Computed values

compound; system; method; remark; base-10 logarithm of the per-site net rate in s⁻¹ at 150 °C, assuming no competing reactions; base-10 logarithm of the per-site net rate in s⁻¹ at 250 °C, assuming no competing reactions; base-10 logarithm of the per-site net rate in s⁻¹ at 350 °C, assuming no competing reactions
amorphous HfO2 film surface with an areal OH density of 6.7/nm²; "reaction O-H* + Hf(NMe2)4 → O-Hf(NMe2)3* + HNMe2 (Hf(NMe2)4 = tetrakis(dimethylamido)hafnium) at a full inhibitor layer of dichlorodimethylsilane (bound by SiMe2Cl2 + H* → SiC2H6Cl* + HCl; 3.3 per nm²), lateral cell area 1.19 nm², under 10 Pa of gas"; transition-state theory on optB88-vdW//r2SCAN+rVV10; "not checked against measurements; a surface atom is drawn up, over an unknown barrier; one patch of a glass that a learned potential made; with estimated vibrations"; -21.2; -18.2; -16.1